compound; space group; system; functional; remark; highest Γ-point phonon frequency [1/cm]
V2IrCu; P4/mmm, tetragonal; -; MACE-MPA-0 (machine-learned potential); without LO-TO splitting; 228
La4Sc; R-3m, rhombohedral; at 2 GPa; r²SCAN; without LO-TO splitting; 153
HfMoSi2C4; P3m1, trigonal; ε_biax = -2% in the (0001) plane; PBEsol; without LO-TO splitting; 888
BaAu3Si; R3m; -; PET-MAD-S 1.6 (machine-learned potential); without LO-TO splitting; 298